We ran MS-PBEl on GeSn2 in P3m1 (+4.5% uniaxial strain along [0001]) and found that its electronic DOS in a window of about ±0.4 eV centered on the Fermi energy is 0.164 states/eV per atom.

We ran LDA on hcp Sc and found that its electronic DOS in a window of about ±0.4 eV centered on the Fermi energy is 1.643 states/eV per atom.

When RuPt5Al6 in C2/m is calculated with PBEsol (remark: doubtful: it relaxed to a cell whose proportions differ from the given one's by over 8%), the electronic DOS in a window of about ±0.4 eV centered on the Fermi energy is 0.347 states/eV per atom, the isotropic shear modulus μ (Hill approximation) is 57.83 GPa, the Hill Young's modulus E_H is 157.8 GPa, the maximum phonon frequency at Γ (simulation cell) is 368.9 cm-1, the enthalpy of mixing ΔH_mix from the Pm-3m end members RuAl and PtAl is -42.93 meV/atom and the Poisson's ratio (Hill) is 0.364.

When Ru2PtAl3 in P2/m is calculated with SCAN, the electronic DOS in a window of about ±0.4 eV centered on the Fermi energy is 0.332 states/eV per atom.

When Sr2CaPd3Si6 in C2/m is calculated with HISS, the electronic DOS in a window of about ±0.4 eV centered on the Fermi energy is 0.207 states/eV per atom.

As measured, Fe3Pt (Pm-3m) has an ordered moment of 2.7 μB (Cu3Au type, for Fe, 4.2 K, atomically ordered). When L12 Fe3Pt is calculated with rev-vdW-DF2, the electronic DOS in a window of about ±0.4 eV centered on the Fermi energy is 1.213 states/eV per atom, the spin polarisation of the electronic states near the Fermi level is -45.04 % and the maximum atom-resolved spin moment is 2.682 Bohr magnetons.

We ran LDA on Ti2Mo2S5Te3 in P3m1 (uniaxial strain ∥ [1-100]: +2.25%) and found that its electronic DOS in a window of about ±0.4 eV centered on the Fermi energy is 0.481 states/eV per atom.

We ran rev-vdW-DF2 on Pb3HgSn2Te6 in Amm2 and found that its electronic DOS in a window of about ±0.4 eV centered on the Fermi energy is 0.305 states/eV per atom.

We ran PBEsol on Pt3S8 in R-3 and found that its electronic DOS in a window of about ±0.4 eV centered on the Fermi energy is 0.502 states/eV per atom and its maximum phonon frequency at Γ (simulation cell) is 444.2 cm-1.

When La3FeRu2Co6 in C2/m is calculated with r²SCAN+rVV10, the electronic DOS in a window of about ±0.4 eV centered on the Fermi energy is 0.792 states/eV per atom, the spin polarisation of the electronic states near the Fermi level is -37.22 % and the maximum atom-resolved spin moment is 2.823 Bohr magnetons.

When MnHfSb2 in P-3m1 is calculated with HSE06, the electronic DOS in a window of about ±0.4 eV centered on the Fermi energy is 0.263 states/eV per atom, the spin polarisation of the electronic states near the Fermi level is -10.39 % and the maximum atom-resolved spin moment is 4.473 Bohr magnetons.

We ran HSE06 on ZrS in P4/nmm and found that its electronic DOS in a window of about ±0.4 eV centered on the Fermi energy is 0.422 states/eV per atom.

When HfZr2Rh6Ga3 in Immm is calculated with r²SCAN+D3(BJ)+SOC, the electronic DOS in a window of about ±0.4 eV centered on the Fermi energy is 0.288 states/eV per atom.

We ran r2SCAN on Sc3RuPt2 in P4/mmm and found that its electronic DOS in a window of about ±0.4 eV centered on the Fermi energy is 0.377 states/eV per atom.

We ran rVV10 on HfSnTe3S in P-1 (remark: doubtful: it relaxed to a cell whose proportions differ from the given one's by over 8%) and found that its electronic DOS in a window of about ±0.4 eV centered on the Fermi energy is 0.513 states/eV per atom and its enthalpy of mixing ΔH_mix from the C2/m end members HfSnS4 and HfSnTe4 is -0.732 meV/atom.

We ran r2SCAN on Ta2V3Al in R-3m and found that its electronic DOS in a window of about ±0.4 eV centered on the Fermi energy is 1.030 states/eV per atom and its maximum phonon frequency at Γ (simulation cell) is 466.6 cm-1.

When YPdIn in P-62m is calculated with PBEsol, the electronic DOS in a window of about ±0.4 eV centered on the Fermi energy is 0.611 states/eV per atom and the maximum phonon frequency at Γ (simulation cell) is 175.1 cm-1.

We ran SCAN on AlIn5P6 in P-31m and found that its electronic DOS in a window of about ±0.4 eV centered on the Fermi energy is 0.323 states/eV per atom.

We ran HISS on CaNiAgSi2 in F222 and found that its electronic DOS in a window of about ±0.4 eV centered on the Fermi energy is 0.354 states/eV per atom.

When ordered Ta0.75Nb0.25Pd2 in C2/m is calculated with r2SCAN, the electronic DOS in a window of about ±0.4 eV centered on the Fermi energy is 0.573 states/eV per atom.

We ran r2SCAN on AlSbO2 in C2/m and found that its electronic DOS in a window of about ±0.4 eV centered on the Fermi energy is 0.145 states/eV per atom and its maximum phonon frequency at Γ (simulation cell) is 627.2 cm-1.

When HfSn4Se9Te in P3m1 is calculated with rVV10, the electronic DOS in a window of about ±0.4 eV centered on the Fermi energy is 0.156 states/eV per atom, the isotropic shear modulus μ (Hill approximation) is 16.85 GPa, the Hill Young's modulus E_H is 43.40 GPa, the second-order elastic constant C11 is 89.83 GPa, the second-order elastic constant C12 is 27.15 GPa and the second-order elastic constant C13 is 18.75 GPa.

We ran PBEsol on Mo4W in P-1 and found that its electronic DOS in a window of about ±0.4 eV centered on the Fermi energy is 0.628 states/eV per atom and its maximum phonon frequency at Γ (simulation cell) is 270.1 cm-1.

When Sc2PdZn in P4/mmm is calculated with SOGGA11, the electronic DOS in a window of about ±0.4 eV centered on the Fermi energy is 0.718 states/eV per atom.